DFT results

magnesium monoxide [Fm-3m], struck Mg lattice atom, 184-atom cell, T = 0 K, struck atom bound to 6 O atoms, initial momentum tilted about 3° from [110] and 43° from the direction of a bonding partner, Mg atom 3.0 Å forward along the recoil axis at a lateral offset of 0.1 Å by r²SCAN molecular dynamics (remark: this method missed its lab check in oxides; the damage is inferred, as a replacement chain ran right across the periodic cell; from the kinematics of one head-on collision with a free atom) → kinematic threshold energy E_th of incident H ions for any lasting lattice damage 224 eV, kinematic threshold energy E_th of incident He ions for any lasting lattice damage 70.4 eV, kinematic threshold energy E_th of incident B ions for any lasting lattice damage 40.1 eV, kinematic threshold energy E_th of incident F ions for any lasting lattice damage 34.7 eV, kinematic threshold energy E_th of incident Ar ions for any lasting lattice damage 36.4 eV, kinematic threshold energy E_th of incident As ions for any lasting lattice damage 46.2 eV
aluminium nitride [P63mc], struck N lattice atom, wurtzite-type, 192-atom supercell at 0 K, recoil atom 4-fold coordinated by Al, launched along [-0.37 1 -0.63 0.32], 20° from head-on with a bonding partner, Al atom 1.8 Å along the launch line and 0.7 Å off it by r²SCAN molecular dynamics (remark: not checked against measurements; from the kinematics of one head-on collision with a free atom) → kinematic threshold energy E_th of incident H ions for any lasting lattice damage 149 eV, kinematic threshold energy E_th of incident He ions for any lasting lattice damage 54.1 eV, kinematic threshold energy E_th of incident B ions for any lasting lattice damage 38.0 eV, kinematic threshold energy E_th of incident F ions for any lasting lattice damage 38.3 eV, kinematic threshold energy E_th of incident Ar ions for any lasting lattice damage 48.6 eV, kinematic threshold energy E_th of incident As ions for any lasting lattice damage 70.5 eV
gallium monoarsenide [F-43m], struck As lattice atom, 144-atom simulation box at 0 K, 4 bonded Ga neighbours, impulse along [-0.08 -1 -0.75] at 33° to the direction towards one of them, As atom 4.0 Å forward along the recoil axis and 0.6 Å off it by r²SCAN molecular dynamics (remark: not checked against measurements; from the kinematics of one head-on collision with a free atom) → kinematic threshold energy E_th of incident H ions for any lasting lattice damage 452 eV, kinematic threshold energy E_th of incident He ions for any lasting lattice damage 123 eV, kinematic threshold energy E_th of incident B ions for any lasting lattice damage 53.8 eV, kinematic threshold energy E_th of incident F ions for any lasting lattice damage 36.7 eV, kinematic threshold energy E_th of incident Ar ions for any lasting lattice damage 26.1 eV, kinematic threshold energy E_th of incident As ions for any lasting lattice damage 23.7 eV
aluminum(III) oxide, struck O lattice atom, corundum, PKA CN = 4 (Al), N = 190 atoms, T = 0 K, impulse ~3° off [11-20] and 24° off a PKA→ligand vector, impact parameter b = 0.2 Å for the O atom 4.8 Å ahead by r²SCAN molecular dynamics (remark: this method missed its lab check in oxides; from the kinematics of one head-on collision with a free atom) → kinematic threshold energy E_th of incident H ions for any lasting lattice damage 184 eV, kinematic threshold energy E_th of incident He ions for any lasting lattice damage 64.0 eV, kinematic threshold energy E_th of incident B ions for any lasting lattice damage 42.6 eV, kinematic threshold energy E_th of incident F ions for any lasting lattice damage 41.3 eV, kinematic threshold energy E_th of incident Ar ions for any lasting lattice damage 50.2 eV, kinematic threshold energy E_th of incident As ions for any lasting lattice damage 70.7 eV
elemental silicon [Fd-3m], struck Si lattice atom, [1 -0.62 0.12] recoil in a 144-atom cell at 0 K, 4-fold Si coordination, launched 43° from the vector to a bonded neighbour, initial line of flight passing 1.0 Å from the Si atom 3.7 Å ahead by r²SCAN molecular dynamics (remark: not checked against measurements; may be too low, as the damage wasn't relaxed; from the kinematics of one head-on collision with a free atom) → kinematic threshold energy E_th of incident H ions for any lasting lattice damage 123 eV, kinematic threshold energy E_th of incident He ions for any lasting lattice damage 37.6 eV, kinematic threshold energy E_th of incident B ions for any lasting lattice damage 20.4 eV, kinematic threshold energy E_th of incident F ions for any lasting lattice damage 17.0 eV, kinematic threshold energy E_th of incident Ar ions for any lasting lattice damage 16.9 eV, kinematic threshold energy E_th of incident As ions for any lasting lattice damage 20.7 eV
Ge [Fd-3m], recoiling Ge atom, bonded to 4 Ge, 144-atom cell at 0 K, kicked about 3° off [110], 37° from pointing at a bonded neighbour, on a line that passes 0.2 Å from the Ge atom 4.0 Å ahead by r²SCAN molecular dynamics (remark: not checked against measurements; from the kinematics of one head-on collision with a free atom) → kinematic threshold energy E_th of incident H ions for any lasting lattice damage 576 eV, kinematic threshold energy E_th of incident He ions for any lasting lattice damage 157 eV, kinematic threshold energy E_th of incident B ions for any lasting lattice damage 68.9 eV, kinematic threshold energy E_th of incident F ions for any lasting lattice damage 47.3 eV, kinematic threshold energy E_th of incident Ar ions for any lasting lattice damage 34.0 eV, kinematic threshold energy E_th of incident As ions for any lasting lattice damage 31.1 eV
trisilicon tetranitride, struck N lattice atom, β-Si3N4 structure, PKA off the threefold axes with 3 Si neighbors, 182-atom supercell, 0 K, recoil direction [0.1 -0.05 -0.05 1], 38° from the direction to a bonded neighbor, impact parameter 1.1 Å with the Si atom 1.4 Å ahead by r²SCAN molecular dynamics (remark: not checked against measurements; from the kinematics of one head-on collision with a free atom) → kinematic threshold energy E_th of incident H ions for any lasting lattice damage 78.6 eV, kinematic threshold energy E_th of incident He ions for any lasting lattice damage 28.5 eV, kinematic threshold energy E_th of incident B ions for any lasting lattice damage 20.0 eV, kinematic threshold energy E_th of incident F ions for any lasting lattice damage 20.2 eV, kinematic threshold energy E_th of incident Ar ions for any lasting lattice damage 25.6 eV, kinematic threshold energy E_th of incident As ions for any lasting lattice damage 37.1 eV
HfO2, recoiling O atom, monoclinic baddeleyite structure, axes a < b < c, β = 99°, bonded to 3 Hf, 192-atom cell at 0 K, kicked along [-1 -0.35 0.36], 68° from pointing at a bonded neighbour, on a line that passes 0.8 Å from the Hf atom 3.5 Å ahead by r²SCAN molecular dynamics (remark: this method missed its lab check in oxides; from the kinematics of one head-on collision with a free atom) → kinematic threshold energy E_th of incident H ions for any lasting lattice damage 153 eV, kinematic threshold energy E_th of incident He ions for any lasting lattice damage 53.4 eV, kinematic threshold energy E_th of incident B ions for any lasting lattice damage 35.5 eV, kinematic threshold energy E_th of incident F ions for any lasting lattice damage 34.5 eV, kinematic threshold energy E_th of incident Ar ions for any lasting lattice damage 41.9 eV, kinematic threshold energy E_th of incident As ions for any lasting lattice damage 59.0 eV